At the mBJ level, Ni substituting for Ag in NaAg3S2 in Fd-3m (1 in 12) shows a cell spin magnetic moment of 1 μB and a highest spin moment of any atom of 0.994 μB.
According to hybrid DFT (HSE06), the (100) surface plane of orthorhombic BaMgS2 in #62 (t_film = 14.3 Å) has a VBM depth below vacuum of 5.59 eV.
At the DFT (LDA) level, the (11-20) surface plane of trigonal ZnNbF6 in #149 (t_film = 12.5 Å) (remark: doubtful: it includes the strain energy of another functional's geometry) shows an E_surf of 1.12 J/m^2.
At the hybrid DFT (HSE06) level, the (101) surface plane of tetragonal Ti3Sb in #140 (t_film = 7.0 Å) shows a work function Φ of 3.59 eV.